Simulation summary

ScGe₂SbSe₅ (P3m1, No. 156) / rev-vdW-DF2 / lattice parameter a: 3.961 angstrom / c: 15.98 angstrom / ρ_calc: 5.405 g/cm^3 / mean nearest-neighbor separation: 2.745 angstrom / mean interlayer distance: 15.98 angstrom
HfTeS2, sheet / DFT (r2SCAN) / density of states within about 0.4 eV of the Fermi energy: 0.067 states/eV per atom